First-principles data

Task: estimate the LDA result for CaCdPb(10-10) (P-62m, hexagonal) (13.3 Å film).
Answer: WF 2.8 eV

Q: What does rev-vdW-DF2 give for Au2Sb(11-20) (P63/mmc, hexagonal) (6.2 Å film)?
A: The WF is 4.9 eV.

Task: estimate the PBEsol result for CaMg5Sn6(010) (C2/m, monoclinic) (14.3 Å film).
Answer: WF 3.8 eV

Q: What does PBEsol give for a thin (110)-oriented layer of SrFeN2 (about 9 Å thick (on the ordered crystal's own axes))?
A: The WF is 2.1 eV.

Q: What does vdW-DF3-opt1 give for a thin (11-20)-oriented layer of AuBi2As (about 10 Å thick (on the ordered crystal's own axes), with Ag for the outermost Au)?
A: The WF is 4.4 eV.

Q: What does r2SCAN give for LaAg2Zn(11-20) (R-3m, rhombohedral) (4.6 Å film)?
A: The WF is 3.6 eV.

Q: What does PBEsol give for the (110) surface of CrIr (P4/mmm) (13.1 Å film) (remark: doubtful)?
A: The WF is 5.0 eV.

Task: estimate the r2SCAN result for NbV4Mn5(101) (P4/mmm, tetragonal) (11.3 Å film).
Answer: WF 3.9 eV

Task: estimate the HSE06 result for the (11-20) surface of Ti3VAl2N2 (P3m1) (5.9 Å film).
Answer: WF 3.4 eV

Task: estimate the r2SCAN result for the (100) surface of YIrPtSi2 (P4/nmm) (6.1 Å film).
Answer: WF 4.3 eV

Task: estimate the HSE06 result for the (10-10) surface of Sc2ZrO (P63/mmc) (10.9 Å film).
Answer: WF 2.8 eV

Q: What does r2SCAN+SOC give for ordered W0.4Mo0.6(110) (I4/mmm, tetragonal) (4.4 Å film)?
A: The WF is 4.5 eV.

Q: What does vdW-DF-cx give for RuPt(110) (P4/mmm, tetragonal) (9.5 Å film)?
A: The WF is 5.4 eV.

Task: estimate the LDA result for Ru4NiSi5(100) (C2/m, monoclinic) (5.9 Å film).
Answer: WF 4.9 eV

Q: What does PBEsol give for Hf6CuTe2(10-10) (P-62m, hexagonal) (19.5 Å film)?
A: The WF is 3.8 eV.

Q: What does PBEsol give for TiMnPtAl(110) (F-43m, cubic) (8.5 Å film)?
A: The WF is 4.7 eV.

Task: estimate the PBEsol result for Nb3MoAl2C2(11-20) (P3m1, trigonal) (4.6 Å film).
Answer: WF 3.7 eV

Q: What does PBEsol give for the (101) surface of Ag4Sn (I4/m) (7.1 Å film)?
A: The WF is 4.4 eV.

Q: What does HSE06+D3(BJ) give for a 2D form of ordered Hf0.5Ti0.5Te2 (P2/m, monoclinic) (1 layer)?
A: The WF is 4.8 eV.

Q: What does HSE12s give for In2Te(100) (Cmcm, orthorhombic) (8.7 Å film)?
A: The WF is 4.2 eV.